{"compound": "clean (100)-oriented MgO surface", "system": "surface Mg atom (bonded to 5 O, and to N of the adsorbate; 0.1 Å above the adsorbate-free surface's top heavy atom; Mg-O 2.03 to 2.31 Å, Mg-adsorbate N 2.45 Å) beside intact adsorbed W(NtBu)2(NMe2)2, coverage 0.57 per nm²", "method": "HSE06 ΔSCF on r2SCAN+rVV10 geometries", "remark": "its lab check passed, but had no case like this", "magnesium 2p3/2 core-electron binding energy shift (ΔCEBE) from the same level in the substrate [eV]": 0.68}
{"compound": "clean NiSi(010) surface (indexed in Pnma with b as the shortest axis)", "system": "Mg atom (bonded to 5 C, and to 2 Ni and Si of the surface) of adsorbed MgCp2 (with a ligand detached from its metal), coverage 0.89 per nm²", "method": "r2SCAN ΔSCF on r2SCAN+rVV10 geometries", "remark": "not checked against measurements; the thin slab distorts; the surface is metastable, as it has a lower form; partly dissociated, with a bond stretched by over 18%; at best metastable, as a reacted form is lower", "core-level Mg 2p3/2 binding-energy shift (relative to Mg bonded to 10 C in gaseous MgCp2, after adding the adsorbate-free surface's work function) [eV]": -1.44, "initial-state part of the Mg 2p3/2 shift (relative to Mg bonded to 10 C in gaseous MgCp2, after adding the adsorbate-free surface's work function) [eV]": 1.14, "final-state (screening) part of the Mg 2p3/2 shift (relative to Mg bonded to 10 C in gaseous MgCp2, after adding the adsorbate-free surface's work function) [eV]": -2.58}